Simulation summary

With LAK on r2SCAN geometries, we obtain for an O atom (bonded to 2 In and 1 Zn; to 2 In and 2 Zn without the defect; 2.88 Å from the defect) at an O vacancy with one H 2.9 Å away (charge -1; as H on metal; the missing O was bonded to 1 In and 3 Zn; the metals nearest to the vacant site are Zn at 1.5 Å, Zn at 1.6 Å, Zn at 1.9 Å, In at 2.7 Å and In at 2.9 Å) in amorphous oxide of In and Zn in the atomic ratio 1:2 (remark: such values missed their lab check; a learned potential made the glass; metals trap two of the electrons, and in HSE06 such forms are almost never as stable as charge +1) a ¹⁷O C_Q of 3.52 MHz.
Calculations on Ta on Ga's site in zinc-blende GaAs [F-43m] (net spin 1 μB at charge +1 and 2 μB at charge 0) with r2SCAN meta-GGA yield a mass-weighted lattice relaxation ΔQ between the +1 and 0 charge states of 1.22 amu^½ Å and a largest single-atom relaxation between charge states +1 and 0 of 0.04 Å.
Calculations on the reaction Ir(acac)(CO)2* → Ir(CO)2* + acac* on Ir(211) precovered with 7.7 NH per nm² (1.82 nm² cell, acac: acetylacetonate) with harmonic transition-state theory on rev-vdW-DF2 (remark: this method missed its lab check on clean surfaces' barriers; may be too fast, as any rise to the separated fragments isn't counted) yield a log₁₀ of the reaction probability per gas-surface collision at 300 °C, without blocking by the layer of 0.0.
Calculations on the reaction GeCl4(g) → GeCl3* + Cl* (dissociative adsorption; GeCl3 goes to the Si rest atom and Cl to the Si adatom) at an adatom and the nearest rest atom (bare Si and bare Si) on clean Si(111)-2×2 with adatoms (1.54 nm² cell) with HSE06-D3(BJ)//r2SCAN+rVV10 (remark: not checked against measurements) yield a reactant E_ad (negative for exothermic adsorption) of -1.03 eV and a final-state energy referenced to the separated reactants of -3.39 eV.
With HSE06 hybrid DFT, we obtain for an oxygen vacancy near the a-Al2O3/β-Ga2O3(-201) interface (1.1 Å into the amorphous Al2O3 from interface 1, at a site bonded to 3 Al, Fermi level at the VBM of β-Ga2O3, against O2 molecules) (remark: one site in one model; not converged with the cell's size; a lower structure may be missing; not checked against measurements) a formation energy, charge state +2 of -0.59 eV.
With rev-vdW-DF2//r2SCAN+rVV10, we obtain for the reaction Ga(CH3)2* + H* → GaCH3* + CH4(g) (elimination from an adsorbed fragment; the group's CH3 leaves with the other site's H) at neighbouring atoms of two dimers in one row (Ge-Ga(CH3)2 and Ge-H) on otherwise H-covered Si(001)-2×1 (2.36 nm² cell) (remark: not checked against measurements) a reaction barrier of 1.51 eV and a backward activation energy from the adsorbed product complex of 1.60 eV.
With r2SCAN meta-GGA, we obtain for interstitial C paired with interstitial N in molybdenum [Im-3m] (108-site supercell, 2.85 Å apart, sharing 2 host neighbours, C beside 6 Mo, N beside 6 Mo) a V_rel(pair) − ΣV_rel(isolated defects) of -0.8 Å3, a largest displacement among the host lattice atoms of 0.41 Å, a partial charge on carbon from Bader analysis of -1.47 e, a minimum C-Mo distance of 1.97 Å, a partial charge on nitrogen from Bader analysis of -1.49 e and a minimum N-Mo distance of 1.96 Å.
Calculations on the elementary step *SiBr2I2 → *SiBr2I + *I on the Si/Ti-terminated (131) facet of TiSi2 (C54 structure, a < b < c) with RPBE//rev-vdW-DF2 (remark: it probably has a faster way to split; a reactant or product has no intact minimum; further bonds break past the saddle) yield an E_TS relative to the gas-phase reactant of -1.01 eV.
With r2SCAN meta-GGA, we obtain for an O atom (bonded to 1 In and 2 Ga; 3.99 Å from the defect) at an O vacancy holding two H (charge +2; as one H on metal and a hydroxyl; the missing O was bonded to 2 Ga and 2 Zn; nearest metals Zn at 1.5 Å, Ga at 1.9 Å, Zn at 2.2 Å, Ga at 2.3 Å and Ga at 3.3 Å) in amorphous indium gallium zinc oxide with an atomic ratio of In:Ga:Zn = 1:3:2 (remark: such values missed their lab check; a learned potential made the glass) a ¹⁷O C_Q of 5.44 MHz and an EFG asymmetry parameter η of 0.34.
With DFT (PBEsol), we obtain for diffusion of the pair of substitutional Cu and a vacancy on Ni sites along the Σ7 (321)[-111] symmetric tilt grain boundary in CsCl-type NiAl (remark: not checked against measurements) a point-defect segregation energy from bulk NiAl (negative if exothermic) of -0.33 eV.
Calculations on an O atom (neighbours Ga at 1.84 Å (which has 4 O), Zn at 1.87 Å (4 O), In at 2.19 Å (6 O); 2.65 Å from the defect) at an O vacancy (charge +2; the missing O was bonded to 2 In and 1 Zn; nearest metals In at 2.3 Å, In at 2.5 Å, Zn at 2.8 Å, Ga at 2.9 Å and Ga at 3.0 Å) in amorphous In-Ga-Zn oxide (In:Ga:Zn = 2:1:3) (1 eV broadening, energy scale calibrated to ZnO's measured peak) with r2SCAN with a full core hole (remark: such values missed their lab check; a learned potential made the glass) yield an E_onset (O K-edge, σ = 0.25 Mb) of 531.99 eV, a spectral centroid E_c of the oxygen K-edge absorption in the range 528 to 548 eV of 538.52 eV, a location of the 1st of 2 maxima in the O K-edge absorption cross-section of 534.2 eV and a hν at the 2nd of 2 O K-edge absorption maxima of 545.1 eV.
With rev-vdW-DF2 with HSE06 band edges, we obtain for As_i in antiferroelectric lead zirconium oxide (with the pure elements as reservoirs) (remark: a lower state may be missing; not checked against measurements) a defect formation enthalpy with the Fermi energy at midgap of 3.08 eV and a defect charge state q (E_F at midgap) of 3 e.
With r2SCAN+rVV10, we obtain for perovskite (CaTiO3)_8 containing 6 Ca-site Sr and 6 Ti-site Hf (one quasi-random cell, stress-free, space group P1) (remark: not checked against measurements) an effective co-ordination number of strontium of 8.8, a maximum deviation of strontium from its ideal crystallographic position of 0.19 Å, an average bond length d_av of Hf of 2.071 Å, a shortest Hf–ligand distance of 2.032 Å, an effective co-ordination number of hafnium of 6 and a maximum deviation of hafnium from its ideal crystallographic position of 0.05 Å.
With r2SCAN+rVV10, we obtain for the reaction NH3 → NH2* + H* (dissociative adsorption) on bare β-Ga2O3(010) surface (1.37 nm² cell) a product-state bond length of the newly formed H–O bond of 0.96 Å and a product-state bond length of the newly formed N–Ga bond of 2.01 Å.
With HSE06 hybrid DFT, we obtain for Se on O's site in HfZrO4 [P21] (an ordered alloy, on the 2a site with 2 Zr + 1 Hf + 1 O neighbours at a mean 2.21 Å) (remark: this charge state isn't settled) a nearest-neighbor Se-Zr distance (charge state -1) of 2.43 Å, a Se displacement from the ideal lattice site, charge state -1 of 0.44 Å, a nearest-neighbor Se-Zr distance (charge state -2) of 2.44 Å and a Se displacement from the ideal lattice site, charge state -2 of 0.33 Å.
Calculations on N_B–V_B in h-boron nitride (at the measured lattice, charge -2, spin 1/2, about C1 symmetry, nucleus: B with 3 N at 1.43 to 1.48 Å, 2.39 Å from the atom with the most spin) with r2SCAN on HSE06 geometries (remark: in a test radical the isotropic part was over 25% off the all-electron value) yield an isotropic hyperfine parameter a for ¹¹B of 3.34 MHz and a dipolar hyperfine coupling T of ¹¹B (A∥ = a_iso + 2T) of 5.37 MHz.
Calculations on Cl_i in ferroelectric lithium metatantalate (with the pure elements as reservoirs) with HSE06 hybrid DFT (remark: a lower state may be missing; the guest may have taken a host atom's site; an unsure finite-size correction; not checked against measurements) yield a defect formation energy ΔH_D,q (q = +5, E_F = E_V) of -4.82 eV.
Calculations on the gas-phase oxidative addition PtCl2(CO) + HF → PtHCl2F(CO) with PBE0-D3(BJ)//ωB97X-D3(BJ) (remark: the same calculation in ωB97M-V missed its lab check on transition metals' reaction enthalpies; a species has a lower, rearranged form) yield a ΔH_rxn at 298 K of 61.9 kJ mol⁻¹.
Calculations on an In atom (bonded to 5 O; to 6 O without the defect; 2.77 Å from the defect) at an O vacancy (charge +2; the missing O was bonded to 3 In and 1 Ga; nearest metals Ga at 2.2 Å, In at 2.3 Å, In at 2.8 Å and Ga at 3.9 Å) in amorphous indium gallium zinc oxide with an atomic ratio of In:Ga:Zn = 10:1:1 with HSE06 on r2SCAN geometries (remark: such values missed their lab check, which had only other elements; a learned potential made the glass; includes a lasting rearrangement of the glass) yield a ¹¹⁵In quadrupole coupling C_Q (eQV_zz/h) of -285 MHz.
With r2SCAN meta-GGA, we obtain for (0001) cleavage through a layer of interstitial H in carborundum [P6_3mc] (4H polytype, 6.1 H per nm² or 1 per 2 primitive cells of the plane, neutral cell, cut between atomic planes 1.89 Å apart, with Si outermost on one side and C on the other) (remark: may depend on the slab's thickness) a maximum atomic moment m_max in the large-separation limit of rigid cleavage of 0.42 μ_B.
With rev-vdW-DF2, we obtain for the reaction HI* → H* + I* on Si-terminated NbSi2(10-12) precovered with 7.8 F per nm² (1.53 nm² cell) (remark: this method missed its lab check on clean surfaces' barriers; the surface itself rearranges; the layer rearranges into a lower form than its reference; the layer has a lower arrangement that the search missed; the barrier may be too high, as the path starts above the reactants' lowest state; counts from the reactant's rearranged layer; the top may be too high, as its layer is in a higher form than the reactant's) an activation energy from the adsorbed reactant of 0.77 eV.
With r2SCAN meta-GGA, we obtain for an O atom (bonded to 3 In; 3.22 Å from the defect) at interstitial H (charge +1; as a hydroxyl; nearest metals In at 2.7 Å, Zn at 2.9 Å, In at 3.0 Å, Zn at 3.0 Å and In at 3.0 Å) in amorphous indium gallium zinc oxide with an atomic ratio of In:Ga:Zn = 2:2:1 (remark: such values missed their lab check; a learned potential made the glass; includes a lasting rearrangement of the glass) a ¹⁷O C_Q of 5.15 MHz and an EFG asymmetry parameter η of 0.16.
With DFT (PBEsol), we obtain for diffusion of the Ta_Ni-V_Ni complex in nickel (path: the lowest for long-range travel) a migration energy barrier of 1.15 eV.
With r2SCAN meta-GGA, we obtain for N on O's site in anatase TiO2 [I41/amd] (net spin 1 μB at charge +6 and 0 μB at charge +5, in a metastable form at charge +6) (remark: it has rearranged away from the named sites; one charge is never the lowest (negative U); an unsure charge correction; one charge would lose its carrier to a band; the host also self-traps holes; such energies were too low in their lab check) a vertical absorption energy for exciting a valence band electron to the defect at charge +6 of 0.91 eV.
Calculations on an O atom (bonded to 3 In; 3.34 Å from the defect) at interstitial H (charge +1; as a hydroxyl; nearest metals Ga at 2.5 Å, In at 2.7 Å, Zn at 2.8 Å, Ga at 3.1 Å and In at 3.1 Å) in amorphous indium gallium zinc oxide with an atomic ratio of In:Ga:Zn = 3:2:1 with LAK on r2SCAN geometries (remark: such values missed their lab check; a learned potential made the glass; includes a lasting rearrangement of the glass) yield a ¹⁷O C_Q of 3.33 MHz.
With HSE06 on r2SCAN geometries, we obtain for an O atom (bonded to 3 In and 1 Zn; 2.99 Å from the defect) at interstitial H (charge -1; as a hydroxyl; nearest metals Zn at 2.4 Å, Zn at 2.7 Å, In at 2.7 Å, In at 2.9 Å and In at 2.9 Å) in amorphous indium gallium zinc oxide with an atomic ratio of In:Ga:Zn = 3:1:1 (remark: such values missed their lab check; a learned potential made the glass; metals trap two of the electrons, and in HSE06 such forms are almost never as stable as charge +1; includes a lasting rearrangement of the glass) a ¹⁷O C_Q of 2.45 MHz.
With r2SCAN+rVV10, we obtain for one triplet O2 molecule in amorphous GeO2 (at one cell's bottleneck, in a ring of 11 Ge and 11 O atoms, centred 1.84 Å from the nearest atom of the undisturbed glass, closest contact O to O 2.43 Å, at the transition state) (remark: a learned potential made the glass; the search can miss sites where the gas takes an electron or reacts; the barrier is only a lower bound for its path) a net AIM charge on the molecule of -0.06 e, a spin moment on the molecule normalized to the free-molecule value of 0.98, a guest molecule bond length of 1.231 Å, a maximum displacement magnitude among the glass matrix atoms of 0.98 Å and a glass strain energy of 0.69 eV.
Calculations on the reaction Ru(CH2CHCHCH2)(PhEt)* + O* → Ru(CH2CHCHCH2)* + cyclo[C(CH2CH3)(O)CHCHCHCHCH]* on Ru(0001) (PhEt: ethylbenzene) with harmonic transition-state theory on optB88-vdW//rev-vdW-DF2 (remark: the same calculation in rev-vdW-DF2 missed its lab check on barriers; a bond is so stretched that an adsorbate may be little more than its pieces; the saddle is only one stage's, and another may be higher; a lower path, on which other bonds change too, may exist; the barrier may be far too high, as the path may not begin at the reactant's lowest pose; the path may not begin at the reactant's pose; DFT didn't follow the whole path) yield a lg(k_f/s⁻¹) at 200 °C, site-normalised, unit coverages of -8.4, a lg(k_f/s⁻¹) at 300 °C, site-normalised, unit coverages of -4.8 and a lg(k_f/s⁻¹) at 400 °C, site-normalised, unit coverages of -2.2.
With ωB97M(2) with measured sublimation enthalpies, we obtain for the reaction Cu(acac)2(g) + 15 H2O2(g) → Cu(s) + 2 CH2CO(g) + 6 CO2(g) + 20 H2O(g) (acac: acetylacetonate) (remark: the same calculation in ωB97M-V missed its lab check) a ΔH(298 K) of reaction of -47.51 eV.
With r2SCAN+rVV10, we obtain for the reaction In(CH3)3(g) → In(CH3)2* + CH3* (dissociative adsorption) at the two atoms of one dimer (bare As and bare As) on clean c(4×4)β surface of AlAs(001) (the dimer is the middle one of its block, 1.28 nm² cell) (remark: not checked against measurements) a reactant E_ad (negative for exothermic adsorption) of -0.61 eV and a ΔE_r (separated reactants → product) at the best site found of -1.68 eV.
Calculations on the band of the antisymmetric C-H stretch of CH3 bonded to C (4 modes per cell) at the reacting site after the step O-H* + SiMe3(NEt2) → O-SiMe2(NEt2)* + CH4 on (101) surface of α-cristobalite SiO2 with 4.9 Q³ silanols/nm² (1.6 nm² cell) with rev-vdW-DF2 (remark: such values missed their lab check in r2SCAN+rVV10; the product may have lower forms) yield an intensity-weighted centroid of the harmonic frequencies of 3015 cm⁻¹.
Calculations on CO adsorbed on bare ZrN(100) (coverage 0.73 per nm², intact) with RPBE (remark: the program warned about an electronic state) yield a shortest C_ads–Zr_surf bond distance of 2.31 Å.